According to r2SCAN meta-GGA, Ni4 Sn4 Sr3 (I-43m) has an unscreened free-carrier plasma energy ħω_p of 2.43 eV, a lowest-energy plasmon of 12.66 eV, a plasmonic figure of merit −ε′/ε″ at 633 nm of 0.13, a percentage of solar radiation absorbed by an opaque slab of 45 %, a luminous transmittance of a 10 nm thick film of 31 % and an avg. Im ε$_{inter}$ for λ from 800 to 2500 nm of 35.